Calculated properties

Crystal, Symmetry, System, Method, Remark, Result
ordered La2FeAl0.5Ga0.5C, "I4/mmm, No. 139", -, vdW-DF-C09, -, density of states N(E) averaged over approximately EF ± 0.4 eV 0.815 states/eV per atom; near-EF spin polarization -10.07 %; maximum site-projected spin moment 1.056 μB
Sr4Cu4Si7Ge, Cm, -, PET-MAD-S 1.6 (machine-learned potential), -, bulk modulus B0 70 GPa
Tl2SeCl2Br4, "I4/m, No. 87", "neutral antisite Br on the Cl sublattice, vs. pure elements, 36 atoms/cell", r2SCAN, doubtful: it includes the strain energy of another functional's geometry, E_form 0.27 eV
Cu2SiS3, "Fdd2, No. 43", "(010) surface plane, 16.5 Å thick layer", r2SCAN+D3(BJ)-ATM, -, E_vac − E_VBM 5.30 eV
MnS2, -, "As substituting for S in a sheet, substitution level 1/24", r2SCAN, -, lattice constant a 3.354 Å; thickness between the outermost atoms 2.885 Å; avg. dopant–NN distance (3 neighbors) 2.485 Å; areal strain based on area per atom -0.619 %
Co7Si, "Fm-3m, No. 225", -, optB88-vdW, -, density of states N(E) averaged over approximately EF ± 0.4 eV 1.466 states/eV per atom; near-EF spin polarization -32.19 %; maximum site-projected spin moment 1.391 μB
MgRh2BiO6, "R3, No. 146", "N substituting for O (3-fold site), substitution level 1/24", r2SCAN+rVV10, -, density of states N(E) averaged over approximately EF ± 0.4 eV 0.249 states/eV per atom
Sc3NO3, "P21/m, No. 11", "C substituting for N, substitution level 1/4", r2SCAN, -, lattice constant a 5.982 Å; b 3.167 Å; lattice parameter c 8.721 Å; avg. dopant–NN distance (5 neighbors) 2.238 Å; lattice volume change on a per-atom basis 1.068 %
NiAs-type TiSe, -, "Zn substituting for Ti, substitution level 1/18", r2SCAN, -, density of states N(E) averaged over approximately EF ± 0.4 eV 0.721 states/eV per atom
La2Zr2O7, "Fd-3m, No. 227", "Si substituting for O (next to 4 La), substitution level 1/28", PBEsol, -, energy of substitution 10.85 eV
Ca2Ir2RuAu, "C2/m, No. 12", -, PBEsol, -, θD^el 289.8 K
BaVRuO6, "P312, No. 149", "(11-20) surface plane, 7.7 Å thick layer", HSE06, not the ground state, surface energy σ 0.25 J m-2
Ba2RhAgN, P4/mmm, -, HSE06, -, density of states N(E) averaged over approximately EF ± 0.4 eV 0.346 states/eV per atom
Ti2NbIn, Fm-3m, -, HSE06, -, density of states N(E) averaged over approximately EF ± 0.4 eV 0.714 states/eV per atom
InAlS2, C2/m, "Cl substituting for S (2-fold site), 1 in 16", r2SCAN+SOC, -, density of states N(E) averaged over approximately EF ± 0.4 eV 0.053 states/eV per atom
TaMoSe3Te, "Pmm2, No. 25", "neutral Mo vacancy (next to 4 Se and 2 Te), vs. pure elements, 24 atoms/cell", HSE06, doubtful: it includes the strain energy of another functional's geometry, E_form 2.77 eV
Sr2NiGe2, "C2/m, No. 12", "neutral Sr vacancy (8-fold site), vs. pure elements, 30 atoms/cell", LDA, doubtful: it includes the strain energy of another functional's geometry, E_form 2.71 eV
TiMo2TaS8, P-6m2, "Se substituting for S (site 1 of 4), 12.5% Se", r2SCAN+rVV10, -, lattice constant a 3.267 Å; lattice parameter c 24.72 Å; avg. dopant–NN distance (3 neighbors) 2.529 Å; lattice volume change on a per-atom basis 1.517 %
Ti5Rh4Pd, "P4/mmm, No. 123", -, HISS, -, calculated Eg 0.00 eV
orthorhombic LaYO3, -, "Pb substituting for Y, substitution level 1/8", LDA, doubtful, net spin magnetization integrated over the cell 0.434 μB; maximum site-projected spin moment 0.164 μB
InAlAsSb, P3m1, -, HSE06, -, calculated width of the largest electronic gap close to EF 0.309 eV; calculated HOMO-LUMO energy gap ΔEHL 0.309 eV
ordered PtGe0.5Si0.5, "Pmc21, No. 26", -, MACE-MPA-0 (machine-learned potential), -, bulk modulus B0 170 GPa
YScGa, "P4/nmm, No. 129", "neutral antisite Ga on the Y sublattice, supercell size: 24 atoms", HSE06, -, density of states N(E) averaged over approximately EF ± 0.4 eV 0.632 states/eV per atom
LaGa3, "C2/m, No. 12", "(001) surface plane, 20.8 Å thick layer", HSE06, doubtful: it includes the strain energy of another functional's geometry, surface energy σ 1.00 J m-2